First-principles data

Crystal; Space group; System; Functional; Calculated smallest direct gap [eV]
triclinic C13H16Ru; P-1; at 4 gigapascals; HSE06+D3(BJ); 4.339